Calculated properties

Task: estimate the PBEsol ΔSCF on r²SCAN+rVV10 geometries result for a C atom (bonded to 3 H and C; C-C 1.49 Å) of intact adsorbed acetone on bare, unpassivated (0001) surface of the α polymorph of Al2O3 (adsorption density 0.73 nm⁻²) (remark: less sure, as electrons probably drifted into a level that the hole pulls down).
Answer: core-level C 1s binding energy (from the vacuum level of the adsorbate-free surface, calibrated to one measured line) 291.66 eV

Q: What does HSE06 ΔSCF on r²SCAN+rVV10 geometries give for a Cl atom (bonded to Ta; Cl-Ta 2.31 Å; one of 4 alike) of intact adsorbed TaCl5 on a-SiO2 (4.1 Si-CH3/nm²) (adsorption density 0.69 nm⁻²) (remark: not checked against measurements; one small patch, and a learned potential made the glass)?
A: The core-level Cl 2p3/2 binding-energy shift (relative to Cl bonded to Ta in gaseous TaCl5, 2.27 Å from its heavy neighbour) is -2.13 eV.

Q: What does r²SCAN give for an O atom (bonded to 2 In and 2 Zn; 3.71 Å from the defect) at interstitial H (charge -1; as a hydroxyl; nearest metals Zn at 2.7 Å, In at 2.8 Å, Ga at 2.8 Å, In at 3.0 Å and Zn at 3.1 Å) in amorphous InGaZnO4 of low density (5.24 g/cm³) (remark: such values missed their lab check; a learned potential made the glass; metals trap two of the electrons, and in HSE06 such forms are almost never as stable as charge +1; includes a lasting rearrangement of the glass)?
A: The quadrupole coupling C_Q of ¹⁷O is 2.23 MHz and the field-gradient asymmetry η is 0.04.

Q: What does r²SCAN give for an O atom (bonded to 1 In and 2 Ga at 1.79 to 2.18 Å) in amorphous multicomponent oxide with In, Ga and Zn cations in a mole ratio of 1:4:1 (undefected host, quenched structure no. 2) (remark: such values missed their lab check; a learned potential made the glass)?
A: The quadrupole coupling C_Q of ¹⁷O is 5.00 MHz and the field-gradient asymmetry η is 0.52.

Q: What does harmonic transition-state theory on rev-vdW-DF2 give for the decomposition of surface-bound CH3NH2 to surface-bound CH3NH and hydrogen adatom on Ni(111) (remark: this method missed its lab check on barriers)?
A: The log10 of the forward rate constant in s⁻¹ (200 °C) is 1.7, the log10 of the forward rate constant in s⁻¹ (300 °C) is 3.7, the log10 of the forward rate constant in s⁻¹ (400 °C) is 5.1, the log10 of the backward rate constant in s⁻¹ (300 °C, per site at unit coverages) is 3.3 and the log10 of the reaction probability per collision from the gas (300 °C) is -3.5.

Q: What does r²SCAN+rVV10 with spin–orbit coupling give for Co interstitial within a freestanding 1T-SnS2 monolayer (remark: the same atoms are lower as another defect; such values missed their lab check)?
A: The transition level above valence band (0/-1) is 2.12 eV, the transition level below conduction band (0/-1) is -0.16 eV and the transition level relative to the vacuum level (0/-1) is -4.99 eV.

Q: What does rev-vdW-DF2//r²SCAN+rVV10 give for ZrCp(NMe2)3 adsorbed on a free monolayer of h-BN (coverage 0.74 per nm², intact) (remark: not checked against measurements)?
A: The adsorption energy (negative if bound) is -0.63 eV.

Q: What does CCSD(T)//ωB97X-D3(BJ) give for the gas-phase dissociative ionization e⁻ + AlMe(OSiMe3) → Al(OSiMe3) + CH3⁺ + 2 e⁻ (remark: not checked against measurements)?
A: The thermochemical threshold energy at 0 K is 11.14 eV.

Task: estimate the rev-vdW-DF2 on r²SCAN+rVV10 geometries result for Ir adatom on freestanding pristine h-BN monolayer, biaxially stretched by 2% (remark: the same calculation in r2SCAN+rVV10 missed its lab check).
Answer: binding energy (at its deepest site, against the free atom, positive if bound) 1.11 eV and energy relative to the free atom (at the transition state for passing through) 2.86 eV

Q: What does r²SCAN+rVV10 give for the reaction BuPO3H2 → O2P(OH)Bu* + H* (by O-H scission; BuPO3H2 = butylphosphonic acid) on OH-terminated amorphous TiO2 (4.1 OH nm⁻²) (1.46 nm² supercell) (remark: one patch of a glass that a learned potential made)?
A: The length of the new H-O bond in the product is 0.97 Å and the length of the new O-Ti bond in the product is 1.97 Å.

Q: What does rev-vdW-DF2 give for CH3CH2CH2C on the Co/Si-terminated (100) surface of CoSi (remark: this method missed its lab check)?
A: The formation energy (against CH4(g) and H2(g)) is 2.77 eV.

Task: estimate the LAK on r²SCAN geometries result for an In atom (neighbours O at 2.06, 2.14, 2.15, 2.16 and 2.36 Å; nearest metal Zn at 2.99 Å; 5.03 Å from the defect) at an O vacancy (charge +1; the missing O was bonded to 4 Zn; nearest metals Zn at 1.9 Å, Zn at 2.1 Å, Zn at 2.3 Å, Zn at 3.1 Å and In at 3.5 Å) in amorphous multicomponent oxide with In, Ga and Zn cations in a mole ratio of 1:1:4 (remark: not checked against measurements; a learned potential made the glass; the isotropic part lacks core polarization; this form is never the stable one in HSE06).
Answer: isotropic ¹¹⁵In hyperfine coupling 44.4 MHz, principal ¹¹⁵In hyperfine value (smallest in size) 43.1 MHz, principal ¹¹⁵In hyperfine value (middle in size) 43.5 MHz and principal ¹¹⁵In hyperfine value (largest in size) 46.5 MHz

Task: estimate the RPBE//rev-vdW-DF2 result for NO on CoAl(110) with mixed Al/Co termination (surface cell area 0.91 nm²) (remark: not checked against measurements; lies above a mixture of thinner and denser layers in rev-vdW-DF2).
Answer: mean adsorption energy per adsorbate (negative if bound) (11.0 per nm²) -1.45 eV and mean adsorption energy per adsorbate (negative if bound) (16.5 per nm²) -0.69 eV

Q: What does LDA give for wurtzite AlN co-doped with Zn (8.33% of cation sites) and Ti (8.33% of cation sites) ((0001) film, +3% biaxial strain, one Al40Zn4Ti4N48 SQS, single-domain) (remark: not checked against measurements)?
A: The elastic constant C11 is 322 GPa, the elastic constant C12 is 114 GPa, the elastic constant C13 is 119 GPa, the elastic constant C33 is 223 GPa and the elastic constant C44 is 116 GPa.

Q: What does CCSD(T)//ωB97X-D3(BJ) give for the reaction InF2I(g) + e⁻ → InFI⁺(g) + F⁻(g) + e⁻ (remark: not checked against measurements)?
A: The thermochemical threshold energy at 0 K is 9.16 eV.

Q: What does PBEsol on HSE06 geometries give for a nearest-neighbor N_O–V_O pair in monoclinic HfO2 in P21/c (charge 0, spin 1/2, on the O site with 4 Hf at a mean 2.20 Å and the O site with 3 Hf at a mean 2.08 Å, about C1 symmetry, nucleus: Hf with 6 O at 2.03 to 2.23 Å, with the most spin)?
A: The net spin on the atom (in its Voronoi cell) is 0.271 electrons.

Task: estimate the harmonic transition-state theory on rev-vdW-DF2 result for the reaction TiCpCl3* + Si* → TiCpCl2* + SiCl* on Si-terminated C49-TiSi2(021) (axes a < c < b) (remark: this method missed its lab check on barriers; a lower path, on which other bonds change too, may exist; the barrier may be too low, as DFT didn't follow the whole path).
Answer: log10 of the forward rate constant in s⁻¹ (200 °C, per site at unit coverages) 7.9, log10 of the forward rate constant in s⁻¹ (300 °C, per site at unit coverages) 8.6 and log10 of the forward rate constant in s⁻¹ (400 °C, per site at unit coverages) 9.0

Q: What does B2GP-PLYP-D3(BJ)//ωB97X-D3(BJ) give for Cl⁺ fragment ion production via e⁻ + GeCl3(OAc) → GeCl2(OAc) + Cl⁺ + 2e⁻ in the gas phase (remark: not checked against measurements)?
A: The thermochemical threshold energy at 0 K is 16.65 eV.

Q: What does optB88-vdW//rev-vdW-DF2 give for the decomposition of surface-bound CH3N(CH2)CH2C(CH2)O to surface-bound CH2N(CH2)CH2C(CH2)O and hydrogen adatom on Cu(111) (remark: not checked against measurements)?
A: The reaction energy (each species adsorbed separately) is 0.64 eV.

Q: What does r²SCAN give for t-Hf0.5Zr0.5O2:Be (P42/nmc) with 3.12% Be on the cation sublattice and 1.56% charge-compensating V_O on the O sublattice (-2% biaxial strain relative to the polar phase's (001) plane, lowest-energy orientation for this phase, one Zr16Hf15BeO63 SQS cell) (remark: the same calculation in r2SCAN+rVV10 missed its lab check; the tetragonal cell is distorted, and is tetragonal only on average)?
A: The mean static permittivity (at fixed strain) is 40.5, the static permittivity normal to the film (at fixed strain, with its fourfold axis in the film's plane) is 52.4, the lowest principal static permittivity (at fixed strain) is 19.2, the middle principal static permittivity (at fixed strain) is 41.7 and the highest principal static permittivity (at fixed strain) is 60.5.

Q: What does r²SCAN on HSE06 geometries give for a nearest-neighbor O_i–O_i pair in monoclinic ZrO2 in P21/c (charge +1, spin 1/2, about C1 symmetry, nucleus: O with 3 Zr at 2.07 to 2.15 Å and 1 O at 2.24 Å, 2.24 Å from the atom with the most spin)?
A: The quadrupole coupling eQVzz/h of ¹⁷O is -1.71 MHz and the net spin on the atom (in its Voronoi cell) is 0.168 electrons.

Q: What does rev-vdW-DF2 with HSE06 band edges give for the Zr_Ga defect in CuAu-I Ga0.5Al0.5As (ordered alloy, chemical potentials referenced to the elemental phases) (remark: not checked against measurements)?
A: The formation energy with Fermi level in mid gap is 0.71 eV and the most stable charge with Fermi level in mid gap is 1 e.

Q: What does r²SCAN-D4/SMD//B3LYP-D4 give for the solution-phase reaction Si(NH2)3(NHSiH3) + H3PO4 → SiH3(NH2) + Si(NH2)3(OP(O)(OH)2) with water as the solvent (undissociated solutes at 1 mol L⁻¹ in pure water, no explicit solvent molecules) (remark: checked against only a few measurements)?
A: The Gibbs energy of reaction at 25 °C is -79.8 kJ/mol.

Q: What does HISS give for one F atom replacing one O atom in a-Ga2O3 (at the position of a host O atom formerly bound to Ga (1.82 Å), Ga (1.91 Å) and Ga (1.95 Å)) (remark: a learned potential made the glass; not checked against measurements; one site in one model)?
A: The reaction energy of filling the O vacancy (negative if favourable) (from ½F2, charge 0 when empty and +1 when filled, Fermi level at the conduction band minimum) is -3.85 eV and the reaction energy of filling the O vacancy (negative if favourable) (from ½F2, charge +2 when empty and +1 when filled, Fermi level at the conduction band minimum) is -5.79 eV.

Q: What does RPBE ΔSCF on r²SCAN+rVV10 geometries give for a C atom (bonded to 2 H and 2 C) of intact adsorbed EtCOOH on Mo(110) with half a monolayer of O adsorbed at three-fold hollows in a (2×1) pattern (adsorption density 0.89 nm⁻²) (remark: not checked against measurements)?
A: The core-level C 1s binding-energy shift (relative to C bonded to 2 H and 2 C in gaseous EtCOOH, after adding the adsorbate-free surface's work function) is -0.63 eV.

Task: estimate the r²SCAN ΔSCF result for an In atom (neighbours O at 2.10, 2.13, 2.13, 2.14 and 2.15 Å; nearest metal Zn at 2.97 Å) in amorphous multicomponent oxide with In, Ga and Zn cations in a mole ratio of 2:1:2 (undefected host, quenched structure no. 3) (remark: not checked against measurements; a learned potential made the glass).
Answer: core-level In 3d binding-energy shift (relative to its element's mean in the defect-free film) -0.24 eV

Q: What does scalar-relativistic r²SCAN give for the Nb–In pair (neutral atoms, isolated) (energetically lowest electronic state obtained)?
A: The highest occupied orbital energy (1.4 Å apart) is -3.89 eV, the highest occupied orbital energy (1.5 Å apart) is -3.86 eV, the highest occupied orbital energy (1.6 Å apart) is -4.08 eV, the highest occupied orbital energy (1.8 Å apart) is -4.20 eV, the highest occupied orbital energy (2 Å apart) is -4.07 eV and the highest occupied orbital energy (2.2 Å apart) is -3.83 eV.

Q: What does optB88-vdW//rev-vdW-DF2 give for RhF3 in R-3c (remark: not checked against measurements)?
A: The harmonic enthalpy of formation at 298 K (from solid Rh and F2 gas at 1 bar) is -1.685 eV/atom.

Q: What does rev-vdW-DF2//r²SCAN+rVV10 give for a full inhibitor layer of 1,2,4-triazole (bound by triazole → C2H3N3*) on clean (110) surface of tungsten (1.48 nm² supercell, coverage of 2.7 molecules/nm²) (remark: r2SCAN+rVV10 missed its lab check on layers' densities and losses; sensitive to the site)?
A: The mean reaction energy per molecule is -4.52 eV and the reaction energy of putting back the most weakly held molecule is -4.18 eV.

Q: What does LAK on r²SCAN geometries give for an O atom (bonded to 2 In and 1 Ga; 2.86 Å from the defect) at interstitial H (charge -1; as H on metal; nearest metals Ga at 1.8 Å, In at 1.8 Å, In at 2.9 Å, Ga at 3.0 Å and Ga at 3.3 Å) in a-In-Ga-O (cation ratio In:Ga = 2:1) (remark: such values missed their lab check; a learned potential made the glass; usually not the lowest form at this charge)?
A: The quadrupole coupling C_Q of ¹⁷O is 4.39 MHz.

Task: estimate the PBE0-D3(BJ) on r²SCAN+rVV10 geometries result for the reaction Si-F + H2O → Si-OH + HF of one molecule with one Si-F bond in fluorosilicate glass (SiOF) with 7% F (modelled as Si36F8O68) (lowest found in a search over such bonds) (remark: barely checked against measurements; the glass is a bond-switching model; probably about 0.2 eV too low, to judge by coupled cluster on molecules).
Answer: transition-state energy (relative to the free gas and the empty glass) 0.78 eV

Q: What does HSE give for an adatom of Si on free-standing monolayer 2H-MoSe2 (remark: such values missed their lab check)?
A: The transition level above valence band (+2/+1) is 0.39 eV, the transition level below conduction band (+2/+1) is 1.59 eV and the transition level relative to the vacuum level (+2/+1) is -5.33 eV.